Task: estimate the DFT-HSE06 result for Zn9Se8 (space group Fm-3m).
Answer: DOS near EF (about ±0.4 eV) 0.133 states/eV per atom

Task: estimate the DFT-r2SCAN result for orthorhombic Ba3ZrTi2O9 (space group Amm2, No. 38) (at 12 GPa).
Answer: longest Zr–neighbour distance in the first coordination sphere 2.071 Å and volumetric strain -5.903 %

Q: What does DFT-PBEsol give for Cu2CdSiSe3Te (space group Cm)?
A: The hole conductivity effective mass (directional harmonic mean) is 0.152 mₑ.

Q: What does DFT-r2SCAN give for Pb2CdSn2S5 (space group R-3m) (+1% biaxial strain in the (0001) plane, other dimensions held)?
A: The E_strain is 1.918 meV atom⁻¹ and the average in-plane stress (σxx + σyy)/2 (tensile > 0) is 1.353 GPa.

Task: estimate the PET-OMat-S (machine-learned potential) result for tetragonal Ga9SnBi2 (space group P4/mmm, No. 123) (remark: doubtful: it relaxed to a cell whose proportions differ from the given one's by over 8%).
Answer: elastic tensor component C44 4.87 GPa and Poisson's ratio (Voigt–Reuss–Hill average) 0.460

Q: What does SCAN give for trigonal Ag2CuIn (space group P3m1, No. 156) (at 16 GPa) (remark: doubtful)?
A: The DOS near EF (about ±0.2 eV) is 0.227 states/eV per atom and the mean Fermi velocity ⟨vF⟩ is 11.36 10⁵ m/s.

Task: estimate the BEEF-vdW result for orthorhombic RhCu2Al4 (space group Cmmm, No. 65).
Answer: bulk modulus B0 124 GPa

Q: What does SevenNet-l3i5 (machine-learned potential) give for Ni5PbSi (space group P4/mmm) (remark: without LO-TO splitting)?
A: The highest Γ-point phonon frequency is 384 cm^-1.